r²SCAN+rVV10 gives Cs4AgCdSnSb (Cm) a mean atomic volume of 42.7 Å^3/atom.
r²SCAN+U predicts that NiTi(BO3)2 (R-3) has a mean atomic volume of 9.0 Å^3/atom.